First-principles data

Calculations on YSc2Pt (Immm) with r2SCAN yield a shortest Sc–Pt bond length of 2.75 angstrom and a shortest Y–Pt bond length of 3.06 angstrom. Calculations on Cs4RbKBi2 (P-6m2) with r2SCAN+rVV10 yield a shortest K–Bi bond length of 3.68 angstrom, a shortest Rb–Bi bond length of 3.68 angstrom and a minimum Cs–Cs interatomic distance of 3.97 angstrom. Calculations on Cs3BaMg2Br9 (P-3m1) with r2SCAN+rVV10 yield a shortest Mg–Br bond length of 2.63 angstrom, a shortest Ba–Br bond length of 3.08 angstrom and a shortest Cs–Br bond length of 3.84 angstrom. With r2SCAN, we obtain for BaSr(SO3)2 (C2/c) a shortest S–O bond length of 1.53 angstrom, a shortest Sr–O bond length of 2.52 angstrom and a shortest Ba–O bond length of 2.78 angstrom. Calculations on Li3ZrCl7 (Cm) with r2SCAN+rVV10 yield a shortest Li–Cl bond length of 2.25 angstrom and a shortest Zr–Cl bond length of 2.42 angstrom. Calculations on NiCo2Te4 (C2/m) with r2SCAN yield a shortest Co–Te bond length of 2.54 angstrom and a shortest Ni–Te bond length of 2.66 angstrom. Calculations on Y3Co4Ge4 (Immm) with r2SCAN yield a shortest Co–Ge bond length of 2.32 angstrom, a shortest Y–Ge bond length of 3.02 angstrom and a shortest Y–Co bond length of 3.05 angstrom. Calculations on ZnCoO(PO4) (P-1) with r2SCAN+U yield a shortest P–O bond length of 1.51 angstrom, a shortest Co–O bond length of 1.83 angstrom and a shortest Zn–O bond length of 1.94 angstrom. With r2SCAN, we obtain for Zr4VZn3 (P4/mmm) a shortest Zr–Zn bond length of 2.89 angstrom and a shortest Zr–V bond length of 2.92 angstrom. Calculations on Hf3PdPt2ZnIn2 (Amm2) with r2SCAN yield a shortest Pd–Zn bond length of 2.56 angstrom, a shortest Pd–In bond length of 2.68 angstrom, a shortest Pt–Zn bond length of 2.69 angstrom and a shortest Hf–Pt bond length of 2.76 angstrom. Calculations on HgInTeI (P3m1) with r2SCAN+rVV10 yield a shortest Hg–In bond length of 2.66 angstrom, a shortest In–Te bond length of 2.84 angstrom and a shortest Hg–I bond length of 3.02 angstrom. With r2SCAN, we obtain for KCe2CuS5 (I4/mcm) a shortest Cu–S bond length of 2.27 angstrom, a shortest Ce–S bond length of 2.70 angstrom and a shortest K–S bond length of 3.34 angstrom. With r2SCAN+rVV10, we obtain for C8H10CdK2N2 (C2/c) a shortest N–H bond length of 1.02 angstrom, a shortest C–H bond length of 1.07 angstrom, a minimum C–C interatomic distance of 1.22 angstrom, a shortest Cd–C bond length of 2.22 angstrom, a shortest K–C bond length of 2.95 angstrom and a shortest K–N bond length of 2.95 angstrom. With r2SCAN, we obtain for Sc2RhCuAl4 (Amm2) a shortest Cu–Al bond length of 2.47 angstrom, a shortest Rh–Al bond length of 2.51 angstrom, a shortest Sc–Rh bond length of 2.69 angstrom and a shortest Sc–Cu bond length of 2.71 angstrom. Calculations on Sc3CoGa3Sn2 (P-62m) with r2SCAN yield a shortest Co–Ga bond length of 2.55 angstrom, a shortest Sc–Co bond length of 2.58 angstrom and a shortest Ga–Sn bond length of 2.80 angstrom. Calculations on SrPd2B2C (I4/mmm) with r2SCAN yield a shortest B–C bond length of 1.46 angstrom, a shortest Pd–B bond length of 2.27 angstrom and a shortest Sr–C bond length of 2.79 angstrom.